DFT results

According to vdW-DF-C09, BiSbTe3 (R3m, no. 160) (ε_biax = -2.25% in the (0001) plane) has an energy relative to the unstrained structure of 7.039 meV/atom and a mean in-plane stress σ∥ (positive = tensile) of -1.571 GPa. According to GGA-PBEsol, Hf2Ag (I4/mmm, no. 139) has a DOS within ~0.2 eV of EF of 0.414 states/eV per atom, an avg. Fermi velocity vF of 4.620 10⁵ m/s, a polarization-averaged intraband plasma energy of 3.699 eV, an in-plane Drude plasma frequency of 3.676 eV, a c-axis Drude plasma frequency of 3.745 eV and a ρ × λ (directional average) of 19.02 10⁻¹⁶ Ω m². According to GGA-PBEsol, Mn3TeO6 (R-3) (+1% uniaxial strain along [11-20], other dimensions held) has a largest single-site spin moment (m_max) of 4.433 μB, an energy relative to the unstrained structure of 0.582 meV/atom and a uniaxial stress (tension positive) of 1.962 GPa. According to r²SCAN, cubic BaCrO3 (remark: not the ground state) has a formation energy from the elements of -2.6 eV per atom. According to CHGNet 0.3.0 (machine-learned potential), AlCu (R-3m, no. 166) (ε_biax = +1% in the (10-10) plane) has an energy relative to the unstrained structure of 1.252 meV/atom and a mean in-plane stress σ∥ (positive = tensile) of 1.329 GPa. According to r²SCAN+rVV10, ZrHfSiGe (Pmm2, no. 25) has a DOS within ~0.2 eV of EF of 0.370 states/eV per atom. According to MACE-MPA-0 (machine-learned potential), Mg3Zn2S5 (Immm) has a formation energy from the elements of -1.1 eV per atom. According to rev-vdW-DF2, CdSnO2 (P4mm, no. 99) (remark: doubtful) has a volume per atom of 17 A^3/atom.